{"compound": "Co₂AsS₃", "space_group": "P2₁", "method": "GGA-PBEsol", "remark": "the magnetic order is undecided", "net magnetization [μ_B/atom]": 0.06}
{"compound": "Y-Ni-Zn compound YNi₂Zn₃", "space_group": "P6/mmm", "method": "GGA-PBEsol", "net magnetization [μ_B/atom]": 0.00}
{"compound": "strontium lutetium copper telluride SrLuCuTe₃", "space_group": "Cmcm", "method": "r²SCAN", "net magnetization [μ_B/atom]": 0.00}
{"compound": "Sr2GaTaO6", "space_group": "I4/m", "method": "HSE", "net magnetization [μ_B/atom]": 0.00}
{"compound": "YbSiF₆", "space_group": "R-3m", "method": "r²SCAN", "net magnetization [μ_B/atom]": 0.00}
{"compound": "Y-Zn-Ga compound Y₃Zn₆Ga₅", "space_group": "Immm", "method": "r²SCAN", "net magnetization [μ_B/atom]": 0.00}
{"compound": "stannite Cu₂BeSnS₄", "method": "r²SCAN", "net magnetization [μ_B/atom]": 0.00}
{"compound": "Pt6HgIn5", "space_group": "P-6m2", "method": "r2SCAN+rVV10", "net magnetization [μ_B/atom]": 0.00}
{"compound": "technetium silicide Tc₅Si₃", "space_group": "Pbam", "method": "r²SCAN", "remark": "the magnetic order is undecided", "net magnetization [μ_B/atom]": 0.00}
{"compound": "strontium palladium nitride SrPdN", "space_group": "P4₂/mmc", "method": "r2SCAN+rVV10", "net magnetization [μ_B/atom]": 0.00}
{"compound": "LaPS₄", "space_group": "Pnna", "method": "r2SCAN+rVV10", "net magnetization [μ_B/atom]": 0.00}
{"compound": "W₅SiB₂", "space_group": "I4/mcm", "method": "r²SCAN", "net magnetization [μ_B/atom]": 0.00}
{"compound": "Tl₄CaI₂Br₄", "space_group": "P4/mnc", "method": "r2SCAN+rVV10", "net magnetization [μ_B/atom]": 0.00}
{"compound": "LiSc2Tc", "space_group": "P4/mmm", "method": "GGA-PBEsol", "net magnetization [μ_B/atom]": 0.00}
{"compound": "K-Mg-Bi compound KMgBi", "space_group": "P4/nmm", "method": "r²SCAN", "net magnetization [μ_B/atom]": 0.00}
{"compound": "NH4F", "space_group": "P-43m", "method": "rev-vdW-DF2", "net magnetization [μ_B/atom]": 0.00}